DFT results

formula, case, method, result
gaseous [Y(OtBu)3]2, -, PBE0-D3(BJ), "minimum Y-O distance from the central atom to a ligand 2.030 angstrom; longest Y-O bond length, centre to ligand 2.242 angstrom; IAO partial charge of the central Y atom 1.32 e; Q_Bader of the central Y 2.24 e; internuclear distance between the central atoms 3.491 angstrom"
gaseous Y(dmae)3, dmae: 2-dimethylaminoethoxo, PBE0-D3(BJ), "minimum Y-O distance from the central atom to a ligand 2.120 angstrom; longest Y-O bond length, centre to ligand 2.145 angstrom; minimum Y-N distance from the central atom to a ligand 2.518 angstrom; longest Y-N bond length, centre to ligand 2.683 angstrom; IAO partial charge of the central Y atom 1.30 e; Q_Bader of the central Y 2.21 e"